Calculated properties

formula, functional, remark, standard deviation over sites of the filled Kohn-Sham defect level (charge 0) [eV]
an O vacancy in amorphous In-Sn oxide (In:Sn = 1:1), HISS, "a learned potential made the glass; leaves out levels buried in the valence band; some of its traps are shallow in r2SCAN, and may ionise in a larger cell", 0.36